Calculated properties

Task: estimate the ωB97X-D3(BJ) result for the pre-reactive complex for gas-phase ligand exchange between Mo(CH3)F5 and Al(CH3)3 to form Mo(CH3)2F4 and Al(CH3)2F (singlet state).
Answer: r(Al–F) for the bond made in the reaction 2.00 angstrom and Mayer bond order of the new Al–F bond made by the reaction 0.27

Q: What does LAK with a full core hole on r²SCAN geometries give for an O atom (neighbours Ga at 1.81 Å (which has 4 O), Zn at 2.03 Å (4 O), In at 2.07 Å (5 O)) in amorphous In-Ga-Zn oxide (In:Ga:Zn = 2:1:3) (defect-free, quenched sample 7, 1 eV broadening, energy scale calibrated to ZnO's measured peak) (remark: such values missed their lab check; a learned potential made the glass)?
A: The rising-edge energy at 0.25 Mb in the O K-edge absorption spectrum is 531.70 eV, the centre of gravity of the oxygen K-edge X-ray absorption spectrum over 528–548 eV is 538.70 eV, the photon energy of the 1st of 3 absorption maxima at the oxygen K edge is 533.2 eV, the energy of the 2nd of 3 peaks in the O K-edge XANES is 537.1 eV and the energy of the 3rd of 3 peaks in the O K-edge XAS spectrum is 540.1 eV.

Q: What does HSE06 give for a defect pair of Si at the Ga position and a P vacancy in GaP (charge -1, spin 1/2, about C1 symmetry, nucleus: P with 4 Ga at 2.35 to 2.39 Å, 2.39 Å from the atom with the most spin) (remark: a lower, rearranged state exists)?
A: The net spin within the atom's Voronoi cell is 0.060 electrons, the s contribution to the site's PAW-sphere spin magnetisation is 0.006 electrons, the atomic p spin population ρp (PAW sphere) is 0.023 electrons and the d-orbital spin population in the atom's PAW sphere is 0.003 electrons.

Q: What does transition-state theory on RPBE//r²SCAN+rVV10 give for the reaction AsH* → As* + H* (decomposition of an adsorbed fragment; the group's H moves to a surface Ge atom that is bonded to its site) bridging neighbouring atoms of two dimers in one row (Ge and Ge) on otherwise adsorbate-free Si(001)(2×1) whose topmost atomic layer is Ge (slab area 2.36 nm² per cell) (remark: r2SCAN+rVV10 missed its lab check on barriers)?
A: The common logarithm of the barrier-crossing rate coefficient in s⁻¹ at 400 °C is 5.4, the common logarithm of the barrier-crossing rate coefficient in s⁻¹ at 600 °C is 7.1, the common logarithm of the barrier-crossing rate coefficient in s⁻¹ at 800 °C is 8.2 and the common logarithm of the barrier-crossing rate coefficient in s⁻¹ at 1000 °C is 8.9.

Task: estimate the r²SCAN result for an O atom (bonded to 1 Ga and 2 Zn; 3.96 Å from the defect) at interstitial H (charge -1; as a hydroxyl; nearest metals In at 2.5 Å, Zn at 2.7 Å, Zn at 2.7 Å, In at 3.6 Å and Ga at 3.6 Å) in underdense amorphous InGaZnO4 of density 4.75 g/cm³ (remark: such values missed their lab check; a learned potential made the glass; metals trap two of the electrons, and in HSE06 such forms are almost never as stable as charge +1).
Answer: C_Q(¹⁷O) 4.48 MHz and quadrupolar asymmetry 0.56

Task: estimate the r²SCAN on HSE06 geometries result for a defect pair of S on a lattice site and a C interstitial in cubic diamond (C) (charge +1, spin 1/2, about C1 symmetry, nucleus: C with 3 C at 1.33 to 1.44 Å, part of the defect and with the most spin) (remark: in a test radical the isotropic part was over 25% off the all-electron value).
Answer: isotropic ¹³C hyperfine coupling constant 139 MHz and ¹³C anisotropic hyperfine parameter b (A∥ = a + 2b) 81.4 MHz

Task: estimate the ωB97M-V/SMD//B3LYP-D4 result for the aqueous cleavage of the Ti-O bond of Ti(OH)3-OTi(OH)3 (a cluster model of TiO2) by HF (4 further explicit waters, etchant at 1 mol/L, a path on which the metal first binds the new group) (remark: this method missed its lab check; includes the metal's uptake of water; the metal may hold too few waters; forms with a further bridge, which can be much lower, were left out).
Answer: relative electronic energy of the pre-reactive complex (separated reactants set to zero) -98.3 kJ mol⁻¹, electronic energy of the Ti–F bond-forming first transition state with respect to the separated reactants -82.8 kJ mol⁻¹, electronic energy, with respect to the isolated reactants, of the intermediate with the bond unbroken and a new group other than H2O bound to the metal centre -136.2 kJ mol⁻¹, ΔE(TS2, Ti–O cleavage) relative to separated reactants -100.6 kJ mol⁻¹ and relative electronic energy of the product complex (separated reactants set to zero) -90.7 kJ mol⁻¹

Q: What does PBEsol give for the band of the rock of CH3 bonded to Si (the 3rd highest in wavenumber of 3 such; one mode per cell) at the reacting site after the step Si-H* + SiMe3(NMe2) → Si-SiMe3* + HNMe2 on Si(100)-(2×1):H with one H bonded to each Si of every dimer (supercell cross-section 1.2 nm²) (remark: not checked against measurements; the product may have lower forms)?
A: The out-of-plane IR intensity per cell is 0.0 km/mol.

Task: estimate the PBE0-D3(BJ)//ωB97X-D3(BJ) result for the gas-phase dissociative electron attachment e⁻ + NbCl5(NHMe2) → NbCl4(NHMe2)⁻ + Cl (remark: not checked against measurements).
Answer: thermodynamic threshold (T = 0 K) 0.71 eV

Task: estimate the G0W0@ωB97X-D3(BJ)//ωB97X-D3(BJ) result for gaseous Cd(OH)2 (name: dihydroxocadmium).
Answer: IE of occupied level 1, numbered from the top with degenerate levels merged 10.8 eV

Q: What does LC-ωPBE-D3(BJ)/SMD//B3LYP-D4 give for the rupture of the Si–Si bond in SiH(OH)2-SiH3 (a cluster representing silicon) by hydrolysis in aqueous medium with NH3 as promoter (3 added explicit waters, c(etchant) = 1 mol/L, associative path instead of the lowest path located) (remark: this method missed its lab check)?
A: The activation free energy at 25 °C (largest rise from the reactants or any earlier minimum) is 62.8 kJ mol⁻¹.

Task: estimate the ωB97M-V/SMD//B3LYP-D4 with no outer waters result for the reaction [Hf(H3SiO4)(OH)5]²⁻ + H4SiO4 ⇌ [Hf(H3SiO4)2(OH)4]²⁻ + H2O in aqueous solution (ligand, in any protonation state: silicate) (remark: not checked against measurements, and ωB97M-V/SMD's mean absolute error on binding constants is 9.3 log units).
Answer: log K at 25 °C 7.0 and ΔrG° at 25 °C -39.9 kJ mol⁻¹